MnPtTiO6 [P-31c] by r2SCAN+U → absolute local spin moment on Mn including SOC 2.63 μB
CaGa3Ge [Cm] by DFT-r2SCAN → number of 4s electrons per gallium atom in filled states 1.1, normalized first moment of the occupied Ga 4s projected density of states about E$_{F}$ -6.76 eV, number of 4p electrons per gallium atom in filled states 2.2, normalized first moment of the occupied Ga 4p projected density of states about E$_{F}$ -3.97 eV, number of 4s electrons per germanium atom in filled states 1.4, normalized first moment of the occupied Ge 4s projected density of states about E$_{F}$ -8.75 eV
Y$_{4}$PdPt$_{3}$ [No. 6] by DFT-r2SCAN → N(E$_{F}$) 0.58 per eV per atom
TaCu$_{2}$Zn [No. 99] by DFT-r2SCAN → average partial charge on tantalum by Bader partitioning 0.70 e, average partial charge on copper by Bader partitioning -0.26 e, average partial charge on zinc by Bader partitioning -0.18 e
Sc$_{6}$SiAs$_{2}$S$_{3}$ [No. 12] by DFT-r2SCAN → Drude plasma frequency 4.21 eV, square root of the mean-square Fermi velocity 6.76 ×10⁵ m/s, product of electrical resistivity ρ and carrier mean free path λ 19.4 ×10⁻¹⁶ Ω m², smallest intraband plasma frequency 4.11 eV, maximum Drude plasma frequency 4.26 eV, ρ × λ (best axis) 18.5 ×10⁻¹⁶ Ω m²
RbGdNiO3 [Cmcm] by r2SCAN+U → electron effective mass along [100] 3.0 mₑ, c-axis electron effective mass 20 mₑ, m$_{e}$* along b 23 mₑ
EuRh6Si4 [P-6m2] by DFT-r2SCAN → CIELAB lightness L* 78, a* -2, colour coordinate b* 5, C* 5
Ti$_{3}$Nb$_{2}$Ga [No. 164] by DFT-r2SCAN → average partial charge on titanium by Bader partitioning 0.87 e, average partial charge on niobium by Bader partitioning -0.70 e, average partial charge on gallium by Bader partitioning -1.21 e
CaYZnAl [No. 216] by DFT-r2SCAN → formation energy from the elements -0.32 eV atom⁻¹
La2ScIr4As3 [P-4m2] by DFT-r2SCAN → volume 19.1 Å^3/atom
Ag$_{14}$InSb [No. 38] by DFT-r2SCAN → mean Ag Bader volume 17.9 Å3, mean In Bader volume 18.4 Å3, mean Sb Bader volume 22.4 Å3
CrSCl [No. 59] by r2SCAN+rVV10 → μ_0M_s 0.58 T